Simulation summary

The (110) surface of TiTa4Mo5 (P4/mmm) (4.5 Å film) was studied in HSE06 (remark: doubtful: it includes the strain energy of another functional's geometry), where its surface energy γ equals 2.92 J m⁻². The (100) facet of copper(I) oxide (P4<sub>3</sub>2<sub>1</sub>2) (slab thickness = 3.7 Å) was studied in r²SCAN (remark: doubtful: a label or description may not fit the structure that was computed), where its EA equals 4.88 eV. As measured, Cu2O (cuprite, Pn-3m) has an electron affinity of 3.1 eV (300 K, approximate value). Within r²SCAN, a vanadium-for-Co substitution in dicobalt boride (I4/mcm) (25% V substitution) is found to have a lattice constant a of 5.082 Å, a c of 4.166 Å, an average distance from the dopant site to its 15 nearest neighbors of 2.492 Å and a relative variation of the volume per atom of 4.261 %. Within rev-vdW-DF2, Br substituting for S (site 1 of 2) in Sn4AsSeS2 (P2/m) (1 in 8) is found to have a DOS near E<sub>F</sub> (about ±0.4 eV) of 0.323 states/eV per atom. La2Pt3Ga4Al (P-4m2) was studied in rev-vdW-DF2, where its DOS near E<sub>F</sub> (about ±0.4 eV) equals 0.565 states/eV per atom. The point defect Ir<sub>Si</sub> in 1T-silicon ditelluride (1 out of 9) was studied in OFR2 (remark: doubtful: it includes the strain energy of another functional's geometry), where its substitutional energy equals -1.64 eV. Within LDA, the (10-10) surface of SrTe (P63/mmc) (4.0 Å film) is found to have an ionization energy of 4.75 eV. Within r²SCAN, the point defect Cd<sub>Au</sub> in Ag<sub>3</sub>AuSe<sub>2</sub> (R32) (1 out of 4) is found to have a substitutional energy of 0.41 eV. Within r²SCAN, Bi substituting for Al in beta1-Cu3Al (Fm-3m) (1 in 8) is found to have a lattice constant a of 5.853 Å, an average distance from the dopant site to its 8 nearest neighbors of 2.663 Å and a relative variation of the volume per atom of 3.715 %. Within HSE06, the neutral point defect V<sub>Nb</sub> in NbPdGe (P-62m) (27 atoms per supercell) is found to have a DOS near E<sub>F</sub> (about ±0.4 eV) of 0.454 states/eV per atom. The neutral point defect V<sub>Zr</sub> in ZrNb<sub>5</sub>N<sub>6</sub> (P-6m2) (48 atoms per supercell) was studied in r²SCAN, where its average outward displacement of the defect's nearest neighbors equals 0.029 Å and its maximum host-atom displacement Δr<sub>max</sub> equals 0.062 Å. Within r²SCAN+D3(BJ)-ATM, the neutral point defect Mg<sub>Ag</sub> (8-fold site) in Mg<sub>3</sub>Ag<sub>4</sub>Al (R-3m) (32-atom cell, chemical potentials of the pure elements) is found to have a formation enthalpy of 0.58 eV. Within HSE06, the neutral point defect V<sub>Ni</sub> in PtPdNi<sub>4</sub> (F-43m) (24-atom cell, chemical potentials of the pure elements) (remark: doubtful: it includes the strain energy of another functional's geometry) is found to have a formation enthalpy of -3.34 eV. The (010) facet of B<sub>4</sub>PAs<sub>2</sub>Sb (Cm) (slab thickness = 8.5 Å) was studied in TPSS (remark: doubtful: it includes the strain energy of another functional's geometry), where its surface energy γ equals 1.29 J m⁻². SrNi2Ga2 (Fddd) was studied in PET-OMat-S (machine-learned potential) (remark: without LO-TO splitting), where its maximum zone-center phonon frequency (no LO-TO splitting) equals 263 cm^-1. Within r²SCAN, the point defect Al<sub>B</sub> in W<sub>2</sub>NiB<sub>2</sub> (Immm) (1 out of 14) is found to have a substitutional energy of 2.42 eV.